Simulation summary

free-standing wz-ZnO(0001) (bulk space group P6_3mc, thickness of 7 cation layers), 2×2 cell, with 2 × (OH⁻ added on the positive face and H⁺ added on the negative face), doped with 2 N for O and 1 O vacancy per 36 Å² cell, dopants in the outermost cation layer at the polarization's positive face; r2SCAN+rVV10 (remark: not checked against measurements); shortest interatomic distance d(N–N) 3.87 Å; shortest N–V_O distance 2.66 Å; average change in the vectors between bonded atoms far from any dopant 0.01 Å